DFT results

[r2SCAN] Ba2O7SrTi2 (I4/mmm): depth of the self-trapped hole's level = 1.39 eV, hole self-trapping energy = 0.47 eV
[r2SCAN] Heusler InLuPd2: formation energy = -0.9 eV per atom
[r2SCAN] BaCu3O4(111) surface (Cmmm): surface energy = 0.7 J/m²
[r2SCAN] AlOZr3 (Cmcm): density = 6.10 g/cm³, energy above competing phases = 3 meV/atom, cohesive energy = 6.12 eV/atom, states at Fermi level = 0.48 per eV per atom
[r2SCAN] La2O4 (C2/m): bulk modulus = 128 GPa
[r2SCAN] GeSiZr3(001) surface (Cmmm) (remark: on the Zr side of (001), next to Zr): barrier to splitting adsorbed H2O in r2SCAN = 0.03 eV, transition-state energy for splitting H2O in r2SCAN = -0.939 eV, energy of H2O's fragments side by side in r2SCAN = -3.55 eV
[r2SCAN] Co2Ni13 (P-1): net magnetic moment = 0.9 μB per atom
[r2SCAN] Cu3Pb (Pmmn): shear modulus = 28 GPa, Young's modulus = 74 GPa
[the study of a defect (r2SCAN, against HSE06's band edges)] Mg2GeO4 (Fd-3m), interstitial Ag: defect's formation energy in mid-gap, under the growth that favours it = 6.82 eV, interstitial's formation energy in mid-gap, from its element = 6.82 eV
[r2SCAN+rVV10] BiS6Sc3(100) surface (P21/m): surface energy = 0.8 J/m²
[r2SCAN+rVV10] Ge4Se3Te (Pmn21): volume = 24 Å³ per atom
[r2SCAN+rVV10] MgHgCd2S4 (I-42m), (110) surface: semilocal electron affinity = 4.66 eV, semilocal ionisation energy = 6.32 eV